Calculated properties

rVV10 predicts that TiP2O6F2 (P-3m1) (under biaxial strain of -0.75% in the (0001) plane) has a lowest optical phonon at the zone centre (negative if imaginary) of -82.22 cm⁻¹.
PET-MAD-S 1.6 (machine-learned potential) predicts that GaIn3P2Sb2 (Pmm2) has a lowest optical phonon at the zone centre (negative if imaginary) of 37.40 cm⁻¹.
r2SCAN gives Hg5Cd3S6Se2 (P3m1) a lowest optical phonon at the zone centre (negative if imaginary) of 13.61 cm⁻¹.
MACE-MPA-0 (machine-learned potential) predicts that SnCsFBr2 (P2_1/m) (pressurized to 1.5 GPa) has a lowest optical phonon at the zone centre (negative if imaginary) of 31.27 cm⁻¹.
MACE-MPA-0 (machine-learned potential) predicts that Ge3Si7 (R3m) (+1.5% biaxial strain in (0001), no Poisson relaxation) has a lowest optical phonon at the zone centre (negative if imaginary) of 61.75 cm⁻¹.
PBEsol gives BaPO3 (Fm-3m) a lowest optical phonon at the zone centre (negative if imaginary) of -444.6 cm⁻¹.
HSE06 predicts that CsCdP (P63/mmc) has a lowest optical phonon at the zone centre (negative if imaginary) of 39.63 cm⁻¹.
rVV10 gives Hf2GeS4Se2 (Cm) (-1.5% strain applied along the [010] axis) a lowest optical phonon at the zone centre (negative if imaginary) of -46.94 cm⁻¹.